Simulation summary

Calculations on HfZrVSe6 in R3 (on the lattice of HfZrTaSe6) with rev-vdW-DF2 yield a magnetic moment per atom of 0.1 μB/atom.